Simulation summary

IrCo2 in C2/c, No. 15 | MACE-MPA-0 (machine-learned potential) | frequency of the lowest Γ-point optical mode (negative values denote imaginary frequencies) 106.7 1/cm
Cd3Se2Te in P3m1, No. 156 | r²SCAN | frequency of the lowest Γ-point optical mode (negative values denote imaginary frequencies) 27.45 1/cm
Ga2AlPAs2 in I-4m2, No. 119 | PET-MAD-S 1.6 (machine-learned potential) | frequency of the lowest Γ-point optical mode (negative values denote imaginary frequencies) 85.48 1/cm
TiSn2HfO8 in P-1, No. 2 | MACE-MPA-0 (machine-learned potential) | frequency of the lowest Γ-point optical mode (negative values denote imaginary frequencies) 77.74 1/cm
SnWO5 in Pmm2, No. 25 | PET-OMat-S (machine-learned potential) (remark: doubtful: it relaxed to a cell whose proportions differ from the given one's by over 8%) | frequency of the lowest Γ-point optical mode (negative values denote imaginary frequencies) -136.5 1/cm
YGaO3 in C2/m, No. 12 | SevenNet-l3i5 (machine-learned potential) | frequency of the lowest Γ-point optical mode (negative values denote imaginary frequencies) -70.31 1/cm
ZrNbSi4 in F222, No. 22 | PET-OMat-S (machine-learned potential) | frequency of the lowest Γ-point optical mode (negative values denote imaginary frequencies) 169.0 1/cm
cubic Ba2BiTaO6 in Fm-3m, No. 225, +1.5% uniaxial deformation along [001] | GGA-PBE | frequency of the lowest Γ-point optical mode (negative values denote imaginary frequencies) -138.2 1/cm
PbSb2O6 in R3, No. 146 | r2SCAN+rVV10 | frequency of the lowest Γ-point optical mode (negative values denote imaginary frequencies) 44.57 1/cm
NbTaZr2Si4 in Pmmm, No. 47 | PET-MAD-S 1.6 (machine-learned potential) | frequency of the lowest Γ-point optical mode (negative values denote imaginary frequencies) -122.5 1/cm
BaTi2Sb2S in P4/mmm, No. 123 | PET-OMat-S (machine-learned potential) | frequency of the lowest Γ-point optical mode (negative values denote imaginary frequencies) 67.68 1/cm
omega-Ti, under 8 GPa pressure | rev-vdW-DF2 | frequency of the lowest Γ-point optical mode (negative values denote imaginary frequencies) 135.4 1/cm
In2AlSbAs2 in P3m1, -1.6% biaxial strain in the (0001) plane | GGA-PBEsol | frequency of the lowest Γ-point optical mode (negative values denote imaginary frequencies) 30.99 1/cm
Bi2RuTiO6 in R-3, No. 148 | PET-OMat-S (machine-learned potential) | frequency of the lowest Γ-point optical mode (negative values denote imaginary frequencies) -61.47 1/cm
ordered Si0.5Ge0.5 in P-3m1, No. 164 | GGA-PBE | frequency of the lowest Γ-point optical mode (negative values denote imaginary frequencies) 74.75 1/cm
KSn2AsBr2 in P-6m2, No. 187, strained +1.2% in shear between [0001] and [11-20] | GGA-PBEsol | frequency of the lowest Γ-point optical mode (negative values denote imaginary frequencies) 47.91 1/cm